First-principles data

## SiO2 (amorphous, surface OH: 4.1 nm⁻²), band of the bend of OH bonded to Si (the higher in wavenumber of 2 such; one mode per cell) at the reacting site after the step O-H* + Si(nPr)(OMe)3 → O-Si(OMe)3* + C3H8, in-plane cell area of 1.5 nm²
PBEsol results
remark: not checked against measurements; one small patch, and a learned potential made the glass; the product may have lower forms; rough, from few k-points
infrared intensity (per cell, summed over both in-plane directions): 200 km/mol

## β-Si3N4(0001) with surface densities of 6.0 nm⁻² for OH and 6.0 nm⁻² for NH, band of the Si-O stretch of O bonded to Hf and Si (mixed with the Hf-O stretch of O bonded to Hf and Si; one mode per cell) at the reacting site after the step O-H* + HfCl4 → O-HfCl3* + HCl, in-plane cell area of 1.5 nm²
rev-vdW-DF2 results
remark: not checked against measurements; the product may have lower forms
infrared intensity (per cell, field normal to the surface): 340 km/mol

## bare Si(001)-2×1, band of the rock of SnH3 bonded to Ge (2 modes per cell) at the reacting site after the step SnH4(g) → SnH3* + H* (at neighbouring atoms of two dimers in one row (bare Ge and bare Ge)), in-plane cell area of 2.4 nm²
PBEsol results
remark: not checked against measurements; the product may have lower forms
infrared intensity (per cell, field normal to the surface): 0.5 km/mol

## amorphous InGaZnO4 with 6.9 OH per nm², band of the O-H stretch of OH bonded to Ga and In (one mode per cell) at the reacting site before the step O-H* + O-HfCl3* → (O)2HfCl2* + HCl (earlier: HfCl4 binds at O-H and loses Cl as HCl), 1.2 nm² cell
PBEsol results
remark: not checked against measurements; one small patch, and a learned potential made the glass; rough, from few k-points
infrared intensity (per cell, summed over both in-plane directions): 17 km/mol

## bare Ru(0001), band of the antisymmetric deformation of CH3 bonded to N (the lower in wavenumber of 2 such; 2 modes per cell) at the reacting site after the step SiMe3* → SiMe2* + Me* (earlier: SiMe3(NMe2) dissociates at its bond to NMe2), 1.0 nm² cell
rev-vdW-DF2 results
remark: not checked against measurements; the product may have lower forms
infrared intensity (per cell, field normal to the surface): 0.3 km/mol